Calculated properties

Formula & Symmetry & Functional & Computed electronic band gap [eV] \\
\hline
VCrGe & Pnma & r2SCAN & 0.00 \\
Tl$_{2}$InBr$_{3}$ & R$\bar{3}$c & HSE06 & 1.81 \\